First-principles data

Crystal, Case, Method, Remark, Result
SiH/Cu(111), -, RPBE//rev-vdW-DF2, the same calculation in rev-vdW-DF2 missed its lab check, reaction energy of formation from gaseous SiH4 and gaseous H2 0.30 eV
"adsorbed O atom on O-precovered Ir(111), precoverage 7.8 × 10¹⁴ cm⁻²", cell cross-section 1.03 nm^2, r²SCAN+rVV10//rev-vdW-DF2, the same calculation in rev-vdW-DF2 missed its lab check on clean surfaces, reaction energy of formation from gaseous H2O and gaseous H2 1.38 eV; weakening of adsorption relative to the clean surface (positive if weaker) 0.95 eV